DFT results

Compound; Symmetry; System; Method; Remark; Surface energy γ [J/m^2]
AuRa(211); Pnma; -; r²SCAN; -; 0.5
CsAuGe2Cl6; Pa-3; (210) surface; r²SCAN; -; 0.1
ZnAl2SnN4; I-4; (112) surface; r²SCAN; may be polar; 2.7
Ag3Ge5P6(110); I-43m; -; r²SCAN; may be polar; 1.0
CoFe5B2(110); Pmn2_1; -; r²SCAN; -; 2.6
AuCu3O2(111); I4_132; -; r2SCAN+U; -; 0.7
ZnCuS2(0001); R3m; -; r²SCAN; -; 0.4
GeTe3(201); P4/mmm; -; r2SCAN+rVV10; perhaps lowered by a distortion; 0.3